Calculated properties

1. TiIrO4 (Cmmm), +1% uniaxial strain along [001]: MACE-MPA-0 (machine-learned potential) (remark: without LO-TO splitting) top zone-centre optical mode 667 cm-1
2. monoclinic PtPdGe2 (P2_1): PBEsol N(E) within ~0.2 eV of EF 0.295 states/eV per atom
3. trigonal AlYO3 (P3m1): SevenNet-0 (machine-learned potential) bulk modulus 60 GPa [experimental value: AlYO3 (Pnma): bulk modulus = 200.4 GPa]
4. cubic SrTiO3 (Pm-3m), +1.6% biaxial strain in the (001) plane, other dimensions held: HSE06 calculated band gap 3.14 eV [experimental value: unstrained SrTiO3 (cubic perovskite, Pm-3m): band gap = 3.2 eV]
5. rhombohedral ordered HgS0.5Se0.5 (R-3m): PBE N(E) within ~0.2 eV of EF 0.479 states/eV per atom, average Fermi velocity 4.919 10⁵ m/s
6. SnGeSi2O8 (C2), -1.6% uniaxial strain along [100]: r²SCAN+rVV10 hole effective mass mh* harmonically averaged over directions 2.977 m0, elastic strain energy 0.491 meV atom⁻¹, stress along the uniaxial loading direction (positive for tension) -0.443 GPa
7. rhombohedral MoCu5 (R-3c): MACE-MPA-0 (machine-learned potential) Hill-averaged shear modulus GH 46.05 GPa, E_VRH 126.4 GPa, C11 248.7 GPa, C12 155.7 GPa, C13 109.5 GPa, C33 241.8 GPa
8. SnPt2S2Te3Se, 2D form, -1.2% uniaxial strain along a shortest lattice vector: r2SCAN elastic strain energy 1.375 meV atom⁻¹, 2D uniaxial stress σ (positive in tension) -0.849 N/m